## AlN (aluminum nitride), Au_Al center, charge 0, spin 1, about C1 symmetry, nucleus: N with 3 Al at 1.86 to 1.89 Å and 1 Au at 2.18 Å, 2.18 Å from the atom with the most spin
hybrid DFT (HSE06) results
site-projected net spin of p character (PAW sphere): 0.276 electrons